Computed values

r2SCAN run on amorphous InGaZnO4 generated with a cooling rate of 270 K/ps, O atom (bonded to 1 In, 1 Ga and 1 Zn; 3.10 Å from the defect) at interstitial H (charge +1; as a hydroxyl; nearest metals Zn at 2.5 Å, Zn at 2.5 Å, In at 2.7 Å, Ga at 3.0 Å and Ga at 3.0 Å) (remark: such values missed their lab check; a learned potential made the glass) finished: C_Q (e²qQ/h) of ¹⁷O = 6.14 MHz, η_Q = 0.31
ωB97M-V/SMD//B3LYP-D4 run on second transition state in the aqueous cleavage of the Si-N bond of Si(NH2)2-NH in the ring Si(NH2)2NH(SiH2NH)2 (a cluster model of silicon nitride) by F⁻, 3 further explicit waters, etchant at 1 mol/L, associative path; at this point: H transfer finished: Wiberg bond order (WBO) of the silicon–nitrogen bond to the leaving group = 0.72, intrinsic atomic orbital (IAO) charge on the Si center = 1.74 e, IAO charge q(N) of the leaving atom = -1.18 e